According to HSE, Rh2BiPS2 (space group No. 4) has a median energy of optical transitions of 3.730 eV and a RhBiS–RhPS mixing energy (P213 endmembers as reference) of 114.5 meV/atom. At the TPSSh level, KNaCdSnS4 (space group No. 5) shows a median energy of optical transitions of 6.758 eV. At the r²SCAN level, ZrO2 (space group No. 62) shows a median energy of optical transitions of 8.833 eV. According to GGA-PBEsol, Na2Li2HfO4 (space group No. 2) (remark: doubtful: it relaxed to a cell whose proportions differ from the given one's by over 8%) has a median energy of optical transitions of 8.325 eV. According to HSE, Cu2ZnGeS2Te2 (space group No. 1) has a median energy of optical transitions of 4.686 eV. At the HSE level, Mg2AgInS4 (space group No. 42) shows a median energy of optical transitions of 7.606 eV. At the MN15 level, CuAgZnZrSe4 (space group No. 5) shows a median energy of optical transitions of 6.611 eV. At the Hartree-Fock level, AgAlSnSe4 (space group No. 74) shows a median energy of optical transitions of 11.46 eV. According to TPSS, LaScVAsO8 (space group I-4m2) has a median energy of optical transitions of 7.206 eV. At the r²SCAN level, RbMgBO3 (space group No. 198) shows a median energy of optical transitions of 13.47 eV. At the r²SCAN level, ordered ZnS0.75Te0.25 (space group No. 8) shows a median energy of optical transitions of 6.080 eV. At the v2-sregTM level, CaMg2Al2N4 (space group No. 8) shows a median energy of optical transitions of 6.845 eV. According to GGA-PBEsol, CsTlCu2Ti2Se6 (space group Pm) has a median energy of optical transitions of 2.321 eV and a TlCuTiSe3–CsCuTiSe3 mixing energy (P21/m endmembers as reference) of 8.974 meV/atom. At the GGA-PBEsol level, Sb4SiSe8 (space group F-43m) shows a median energy of optical transitions of 2.924 eV. At the GAM level, Sc2NbVO8 (space group Amm2) shows a median energy of optical transitions of 6.572 eV. At the r²SCAN+rVV10 level, beta-OsP4 (space group P-1) shows a median energy of optical transitions of 4.604 eV. According to GGA-PBEsol, ScInW2O8 (space group No. 164) has a median energy of optical transitions of 6.636 eV. According to r²SCAN, SrZrO3 (space group No. 26) has a median energy of optical transitions of 8.914 eV. At the HSE level, ordered Ca2CdAs0.5P0.5Sb (space group No. 8) shows a median energy of optical transitions of 3.803 eV. According to r²SCAN+rVV10, CaTeMoO6 (space group No. 113) has a median energy of optical transitions of 7.298 eV. According to HSE, ordered Lu2Sn1.5Ge0.5O7 (space group No. 166) has a median energy of optical transitions of 11.00 eV. At the TASK level, Mg2AgGaSe4 (space group I-42m) shows a median energy of optical transitions of 7.558 eV. According to r²SCAN0, Sn2BiSbSe6 (space group R3) has a median energy of optical transitions of 4.429 eV. According to HSE06+BSE, NaAgAlBS4 (space group No. 5) has a median energy of optical transitions of 6.362 eV. At the SCAN0 level, ordered Mg0.8Zn0.2S0.2Se0.8 (space group No. 1) shows a median energy of optical transitions of 8.240 eV. According to HSE, Na2LaReN4 (space group C2) has a median energy of optical transitions of 6.094 eV. According to LDA, SnPtS4 (space group C2/m) has a median energy of optical transitions of 3.411 eV. According to r²SCAN, AuAgF6 (space group No. 148) has a median energy of optical transitions of 1.016 eV. According to r²SCAN, Ba3SiS3O2 (space group No. 35) has a median energy of optical transitions of 7.255 eV. At the r²SCAN level, LiAg2PSe4 (space group I-42m) shows a median energy of optical transitions of 4.665 eV and a Li3PSe4–Ag3PSe4 mixing energy (I-42m endmembers as reference) of 4.891 meV/atom. At the r²SCAN level, Ga5BAs6 (space group Pm) shows a median energy of optical transitions of 4.360 eV. According to GGA-PBEsol, AgLiCdSiSe3S (space group No. 1) has a median energy of optical transitions of 4.990 eV and an AgLiCdSiS4–AgLiCdSiSe4 mixing energy (I-4 endmembers as reference) of 1.599 meV/atom.